First-principles data

Sc$_{2}$BiTe (C2/m, No. 12)
functional: HSE06
volume: 26.0 Å³/atom